compound  space group  case  functional  remark  result
PtAl2  Fm-3m  fluorite-type structure, in biaxial tension in (111), equal strains in the plane, free along its normal  r²SCAN  past the first instability in r2SCAN  through-thickness strain at 20% equibiaxial strain -12.2 %; through-thickness strain at 22% equibiaxial strain -12.7 %
Co diffusion along the coincidence interface of Cu(111) with two sheets of 2H-MoS2  -  matched at 19:12 surface cells, rotated by 6.6°, MoS2 strained by -0.2% and -0.2%  RPBE+D4  the same calculation in r2SCAN missed its lab check; an idealized interface  E_seg relative to the most stable bulk Cu site (negative = bound) -0.23 eV
amorphous In-Ga-O with In:Ga = 1:2  -  O atom (bonded to 1 In and 2 Ga; 2.75 Å from the defect) at an O vacancy holding one H (charge -1; as H on metal; the missing O was bonded to 2 Ga; nearest metals Ga at 1.4 Å, Ga at 1.7 Å, Ga at 2.6 Å, In at 2.9 Å and In at 3.5 Å)  HSE06 on r2SCAN geometries  such values missed their lab check; a learned potential made the glass; metals trap two of the electrons, and in HSE06 such forms are almost never as stable as charge +1  C_Q (e²qQ/h) of ¹⁷O 5.49 MHz
rutile GeO₂  No. 136  point defect Cd_Ge, total magnetization (μB): 1 for q = -1, 0 for q = -2  HISS  this method missed its lab check  (-1/-2) double acceptor level above the valence band 1.74 eV; (-1/-2) double acceptor level below the conduction band 3.30 eV
H-terminated Si₀.₅Ge₀.₅(100)-(2×1), one H per dimer atom, with added O at 6.5 nm⁻²  -  recoil ejection of SiO from the surface, kick along the outward normal to the group SiO as a whole with ligands that it shared with its neighbours, which has 2 Si-Si, 1 Si-Ge and 1 O-Si bonds to the surface and whose Si lies 3.56 Å below the highest atom, 1.22 nm² cell at 0 K  HSE06 on r2SCAN geometries  not checked against measurements  frozen-geometry removal energy E_rem of neutral SiO 7.95 eV
reaction Ni(iPr-amd)2* → Ni(iPr-amd)* + iPr-amd* on Ni/Si-terminated NiSi(111) precovered with 0.6 iPr-amd per nm²  -  1.54 nm² cell, iPr-amd: N,N'-diisopropylacetamidinate  harmonic transition-state theory on optB88-vdW//rev-vdW-DF2  the same calculation in rev-vdW-DF2 missed its lab check on clean surfaces' barriers; the surface itself rearranges; the layer rearranges into a higher form than its reference, and a lower one may exist; DFT didn't follow the whole path; may be too fast, as any rise to the separated fragments isn't counted  lg(k_fwd/s⁻¹) at 200 °C 1.5; lg(k_fwd/s⁻¹) at 300 °C 3.6; lg(k_fwd/s⁻¹) at 400 °C 5.1; common logarithm of the reaction probability per surface collision from the gas phase at 300 °C, layer blocking not included 0.0
2-atom Au cluster on CH₃-terminated Si(111), with one CH₃ per top-layer Si atom  -  most favorable adsorption geometry found, cluster unreacted with the surface  r2SCAN+rVV10  this method missed its lab check; may include a change of the surface itself; an atom lies within the surface; includes the cost of raising sunken adatoms to the surface; the intact adatom is only metastable  cluster binding energy per atom vs. separated adatoms on the surface (positive = bound) 1.00 eV; energy required to detach a single atom from the cluster onto the bare surface as an isolated adatom 2.00 eV
pristine Cu(111)  -  surface Cu atom (bonded to 9 Cu, and to B and Cl of the adsorbate; 0.1 Å above the adsorbate-free surface's top heavy atom) beside the adsorbed product of the step BCl3 → BCl2* + Cl*, coverage = 1.14/nm2  PBEsol ΔSCF on r2SCAN+rVV10 geometries  its lab check passed, but had no case like this; the product may have lower forms  Cu 2p3/2 binding energy (referenced to the Fermi level, calibrated to one measured line) 932.70 eV; Cu 2p3/2 BE shift from the substrate signal -0.11 eV
gaseous SiH3(iBu)  -  name: isobutylsilane  binary-encounter-Bethe (BEB) theory on Hartree-Fock orbitals with an ωB97M-V threshold  this method missed its lab check  peak total electron-impact ionisation cross-section 14.8 Å²
low-density amorphous InGaZnO₄ (5.24 g/cm³)  -  Ga atom (bonded to 5 O; to 4 O without the defect; 2.76 Å from the defect) at an O vacancy holding one H (charge -1; as H on metal; the missing O was bonded to 2 In and 1 Zn; nearest metals In at 1.5 Å, In at 1.8 Å, Zn at 2.1 Å, Ga at 3.3 Å and Zn at 3.5 Å)  r²SCAN  such values missed their lab check; a learned potential made the glass; it may ionize in a larger cell; metals trap two of the electrons, and in HSE06 such forms are almost never as stable as charge +1  C_Q(⁷¹Ga) -21.9 MHz; asymmetry parameter η of the electric field gradient tensor 0.47
clean amorphous Al₂O₃ surface  -  O atom (in CH3O; bonded to C, and to Al of the surface; accepting an H bond from O) of reacted MeOH (split into CH3O (on Al) and H (on O)), coverage = 0.90/nm2  HSE06 ΔSCF on r2SCAN+rVV10 geometries  not checked against measurements; one small patch, and a learned potential made the glass; other products may be lower  O 1s BE shift from O bonded to H and C in methanol vapor -1.86 eV
Si₂N₂O  No. 36  point defect P_Si, total magnetization (μB): 1 for q = 0, 0 for q = -1  HISS + one-dimensional multiphonon theory with HSE06 coupling  one charge is never the lowest (negative U); it has rearranged away from the named sites; one vibration describes it poorly; from an extrapolated curve; other routes probably dominate; such values missed their lab check badly, and real capture can be far faster  hole capture cross-section σp at 300 K via direct multiphonon emission, defect charge q = -1 before capture 4.2e-21 cm²
amorphous Ga-Zn-O with Ga:Zn = 1:2  -  O atom (bonded to 1 Ga and 2 Zn; 3.17 Å from the defect) at an O vacancy with one H 3.9 Å away (charge -1; as H on metal; the missing O was bonded to 4 Zn; the metals nearest to the vacant site are Zn at 1.6 Å, Zn at 1.8 Å, Zn at 1.9 Å, Zn at 2.1 Å and Zn at 2.9 Å)  HSE06 on r2SCAN geometries  such values missed their lab check; a learned potential made the glass; it may ionize in a larger cell; metals trap two of the electrons, and in HSE06 such forms are almost never as stable as charge +1  C_Q (e²qQ/h) of ¹⁷O 3.30 MHz
wurtzite AlN with Mg on 16.7% of the cation sites and Zr on 16.7% of the cation sites  -  (0001) film at -2% biaxial strain, one quasi-random Al32Mg8Zr8N48 cell  DFT-LDA  the same calculation in HSE06 missed its lab check  computed E_gap (counting any defect levels) 2.05 eV
am-In₂O₃  -  H atom (neighbours In at 1.99 Å (which has 4 O), In at 2.02 Å (5 O), In at 2.17 Å (5 O); nearest O at 2.43 and 2.66 Å; H at 2.12 Å) at an O vacancy holding two H (charge 0; as two H on metals; the missing O was bonded to 4 In; nearest metals In at 2.0 Å, In at 2.2 Å, In at 2.3 Å, In at 2.4 Å and In at 3.3 Å)  HSE06 on r2SCAN geometries  such values missed their lab check, which had only other elements; a learned potential made the glass  ²H NMR quadrupolar coupling parameter C_Q -0.020 MHz; asymmetry parameter η of the electric field gradient tensor 0.89
Si diffusing along the (10-13)[1-210] STGB of hcp Ru  -  -  GGA-PBEsol  the same calculation in r2SCAN missed its lab check  migration barrier of the Si_Ru–V_Ru complex in the [1-210] direction 1.32 eV; migration barrier of the Si_Ru–V_Ru complex in the [30-3-2] direction 2.83 eV; activation energy for migration of the Si interstitial or interstitialcy along [1-210] 2.90 eV; activation energy for migration of the Si interstitial or interstitialcy along [30-3-2] 4.08 eV
monoclinic ZrO2  P21/c  Al on Zr's site next to N on O's site, in its lowest form at each charge  r²SCAN  not checked against measurements  lowest principal elastic dipole moment at charge +2 and EF = Ev (positive sign: defect expands the lattice) -7.3 eV; median eigenvalue of Pij for q = +2 and EF = Ev (positive = lattice expansion) 0.0 eV; elastic dipole tensor, max. principal value (q = +2, EF at VBM, > 0 for expansion) 2.7 eV
gas-phase dissociative ionization e⁻ + InMe2(NC4H8) → InMe2⁺ + NC4H8 + 2 e⁻  -  ligand: pyrrolidino  CCSD(T)//ωB97X-D3(BJ)  not checked against measurements  thermochemical threshold Eth(0 K) 8.63 eV
Al₂SiO₅ in non-crystalline form  -  reaction Al-O + HCl → Al-Cl + H-O of one molecule with one Al-O bond, lowest value found among bonds of this type  r2SCAN+rVV10  this method missed its lab check on reaction energies; a learned potential made the glass; the search is unsure in glasses with a metal; the attacked bond doesn't fully break  ΔrE relative to the infinitely separated molecule and glass, negative if exoergic -1.19 eV
hydroxylated (101) face of α-cristobalite SiO₂ with 4.9 OH nm⁻² present as single silanols  -  band of the bend of OH bonded to Si (mixed with the Si-O stretch of OH bonded to Si; the lower in wavenumber of 2 such; 2 modes per cell) at the reacting site after the step Hf-O-H* + AlMe3 → Hf-O-AlMe2* + CH4 (earlier: HfCl4 binds at O-H and loses Cl as HCl, then H2O replaces the grafted group's Cl with OH, releasing HCl (three times)), cell area 1.6 nm²  r2SCAN+rVV10  the product may have lower forms  contrib. of named motion to band 56 %
In-Ga-Zn oxide (amorphous, 3:1:1 metal atomic ratio)  -  nearest metal to an H on metal at an O vacancy holding two H (charge +2)  LAK ΔSCF on r2SCAN geometries  not checked against measurements; a learned potential made the glass  1-sigma scatter of the In 3d core-electron binding energy shift (ΔCEBE) across 4 sites where the atom concerned is indium 0.25 eV
a Ge dangling bond (backed by two Si and one Ge) near the interface of SiO2 on relaxed Si0.5Ge0.5(001)  -  1.4 Å into the Si0.5Ge0.5 from interface 1, total charge 0, reaction: Ge-F + H2O → Ge-OH + HF  HISS + transition-state theory with a kT/h prefactor  one path at one site in one model; not checked against measurements  log10 of the ZPE-corrected forward rate constant in s⁻¹ at 125 °C -1.4; log10 of the ZPE-corrected forward rate constant in s⁻¹ at 400 °C 4.7; zero-point-corrected log10 of the reverse reaction rate in s⁻¹ at 125 °C 0.4; zero-point-corrected log10 of the reverse reaction rate in s⁻¹ at 400 °C 5.7
TaF₅* → TaF₄* + F* on Ta-precovered, Al-terminated Al₃Ta(110) (17.9 Ta/nm²)  -  surface cell area 1.4 nm²  rev-vdW-DF2  this method missed its lab check on clean surfaces' barriers  saddle-point energy with respect to the gaseous reactant -4.33 eV; change in transition-state energy from the clean surface, with both energies relative to the gas -2.23 eV
OsAl  No. 221  point defect Heᵢ, lowest-energy site, He coordinated by 2 Os and 4 Al  r²SCAN  -  q_Bader(He) -0.16 e; Bader atomic volume of helium 4.0 Å^3